DFT results

PBEsol gives self-diffusion along the (310)[001] Σ5 symmetric tilt grain boundary of fcc Ag (remark: the same calculation in r2SCAN missed its lab check) an activation enthalpy of diffusion in the [001] direction, including any defect formation enthalpy of 0.55 eV, an activation enthalpy of diffusion in the [1-30] direction, including any defect formation enthalpy of 0.84 eV and a minimum activation energy over directions, referenced to bulk diffusion of -1.17 eV. r2SCAN+rVV10 predicts that a C atom (bonded to O and 2 C, and to Co of the surface; one of 2 alike) of intact adsorbed acetylacetone (enol) on bare Co(0001) (coverage 1.19 per nm²) has a r(C-O) of 1.38 angstrom, a minimum bond distance r_min(C–C) of 1.47 angstrom, a length of the longest carbon–carbon bond of 1.51 angstrom, a length of the C-Co bond to the substrate of 2.03 angstrom and a height above the topmost non-hydrogen atom of the adsorbate-free surface of 2.2 angstrom. PBEsol + Boltzmann transport with a constant mean free path predicts that L12 Pt3Y [Pm-3m, No. 221] (DFT-r2SCAN optimised crystal structure) (remark: the same calculation in r2SCAN missed its lab check) has a normal Hall coefficient at 295 K (low field, negative for n-type conduction) of 3.24 ×10⁻¹⁰ m³/C. r²SCAN gives an O atom (bonded to 1 In and 2 Ga; 2.64 Å from the defect) at an O vacancy holding one H (charge -1; as H on metal; the missing O was bonded to 3 Ga; nearest metals Ga at 2.1 Å, Ga at 2.2 Å, Ga at 2.3 Å, Ga at 3.1 Å and Ga at 3.7 Å) in amorphous ternary oxide containing indium and gallium in a mole ratio of 1 to 5 (remark: not checked against measurements; a learned potential made the glass; metals trap two of the electrons, and in HSE06 such forms are almost never as stable as charge +1; includes a lasting rearrangement of the glass; without the cell's charged background, about 0.2 eV higher per unit of positive charge; with the core hole its sign may differ) an initial-state ΔBE(O 1s) vs. the O mean in the defect-free film of 0.03 eV and an initial-state contribution to the O 1s binding energy shift, referenced to the same atom with no defect present of 0.05 eV. RPBE-D3//r2SCAN+rVV10 predicts that InMe2(OiPr) adsorbed on α-cristobalite SiO2(101) with 4.9 single silanols per nm² (molecular adsorption, coverage 0.61 nm⁻²) (remark: the same calculation in r2SCAN+rVV10 missed its lab check; counts from the monomer, though the vapour can be largely dimers; at best metastable, as a reacted form is lower in r2SCAN+rVV10) has an energy of adsorption, negative when adsorption is favorable of -1.35 eV. harmonic transition-state theory on r2SCAN+rVV10//rev-vdW-DF2 predicts that the reaction AlH(CH3)Cl* → AlH(CH3)* + Cl* on Al-terminated γ-TiAl(110) (remark: the same calculation in rev-vdW-DF2 missed its lab check on barriers; the slab's lower magnetic state isn't used) has a log10 of the forward rate constant in s⁻¹ at 200 °C of 9.9, a log10 of the forward rate constant in s⁻¹ at 300 °C of 10.4, a log10 of the forward rate constant in s⁻¹ at 400 °C of 10.8, a log10 of the site-normalized backward rate constant in s⁻¹ at unit coverages, 300 °C of 11.9 and a base-10 logarithm of the reactive sticking coefficient at 300 °C of 0.0. transition-state theory on HSE06-D3(BJ)//r2SCAN+rVV10 gives the reaction [C2H5O]* + Mo(PhEt)2 → [C2H5O]Mo(PhEt)* + PhEt (Mo(PhEt)2 = bis(ethylbenzene)molybdenum) at a full inhibitor layer of ethanol (bound by EtOH + OH* → C2H5O* + H2O; 5.4 per nm²), less one molecule per cell, on a-Al2O3 with a surface OH coverage of 7.2 per nm² (lateral cell area 1.11 nm², under 10 Pa of gas) (remark: not checked against measurements; from a constrained structure, not a true saddle; one patch of a glass that a learned potential made; the slab has a lower form; the top may be a constrained point on the way into the layer; with estimated vibrations) a log10 of the reactive sticking probability at 250 °C of -27.8. RPBE gives a single Cu adatom on W(110) with Si in a quarter of its top layer (remark: the same calculation in r2SCAN+rVV10 missed its lab check on metal adatoms; the added element's arrangement is assumed) an adsorption energy relative to the free atom (negative = bound) of -2.996 eV.